{"compound": "GaSiO3", "space_group": "P-31m", "system": "[0001]–[11-20] shear strain: +2.25%", "method": "r²SCAN", "nearest-neighbor distance averaged over all atoms [Å]": 1.801, "d_min(O–first shell) [Å]": 1.773, "longest O bond length in the first coordination shell [Å]": 1.915}
{"compound": "spinel magnesium orthogermanate", "system": "pressurized to 3 GPa", "method": "PBEsol", "computed VBM–CBM gap [eV]": 3.4, "measured": "Mg2GeO4 (spinel, Fd-3m): optical gap 5.1 eV (film, spectroscopic ellipsometry)"}
{"compound": "Ta2MoC2Si", "space_group": "I4mm", "method": "r²SCAN", "calculated density [g/cm³]": 10.51, "nearest-neighbor distance averaged over all atoms [Å]": 2.209, "unit-cell parameter a [Å]": 3.043, "c lattice constant [Å]": 17.41, "⟨d_NN⟩ (Mo site, 5-fold coordination) [Å]": 2.183}
{"compound": "Mg3ZrRh4 intermetallic", "space_group": "P4/mmm", "method": "r²SCAN", "calculated density [g/cm³]": 7.754, "nearest-neighbor distance averaged over all atoms [Å]": 2.712, "unit-cell parameter a [Å]": 4.431, "c lattice constant [Å]": 6.281, "⟨d_NN⟩ (Zr site, 8-fold coordination) [Å]": 2.723}
{"compound": "K2TlVSe4 (potassium thallium vanadium selenide)", "space_group": "I-42m", "system": "-2% axial strain in the [001] direction", "method": "PBEsol", "remark": "without LO-TO splitting", "highest-frequency Γ mode without LO–TO splitting [1/cm]": 375}
{"compound": "AuScS2 (gold scandium sulfide)", "space_group": "R-3m", "method": "LDA", "computed VBM–CBM gap [eV]": 0.7}
{"compound": "Ba2RuSnO6", "space_group": "P4/mmm", "method": "TASK", "remark": "doubtful", "total magnetic moment per atom [μ_B/atom]": 0.2}
{"compound": "Cr6PdPtN2 (chromium palladium platinum nitride)", "space_group": "Fm-3m", "system": "[001]–[110] shear strain: +2.25%", "method": "PBEsol", "remark": "doubtful", "frequency of the lowest Γ-point optical mode (negative values denote imaginary frequencies) [1/cm]": 74.28}